crystal	symmetry	theory	result
Sr4Au5Zn2	P2/m	r2SCAN	average atomic basin volume of strontium from Bader analysis 19.6 Å³; average atomic basin volume of gold from Bader analysis 32.7 Å³; average atomic basin volume of zinc from Bader analysis 22.9 Å³
K3Sn(CO3)(PO4)	P21/m	r2SCAN	C 2p orbital occupancy per atom 1.4; DOS-weighted average of E − E_VBM over occupied C 2p states -6.69 eV; P 3p orbital occupancy per atom 1.1; DOS-weighted average of E − E_VBM over occupied P 3p states -5.43 eV; O 2p orbital occupancy per atom 4.9; DOS-weighted average of E − E_VBM over occupied O 2p states -3.51 eV
Zr3NbN	Pm-3m	r2SCAN	imaginary part of the interband dielectric function at 0.5 eV 24; imaginary part of the interband dielectric function at 0.75 eV 32; imaginary part of the interband dielectric function at 1 eV 45; imaginary part of the interband dielectric function at 1.25 eV 44; imaginary part of the interband dielectric function at 1.5 eV 30; imaginary part of the interband dielectric function at 2 eV 21
CaMg11Zn	C2/m	r2SCAN	C11 72.1 GPa; C12 20.9 GPa; C13 21.5 GPa; C22 71.3 GPa; C23 25.7 GPa; C33 68.5 GPa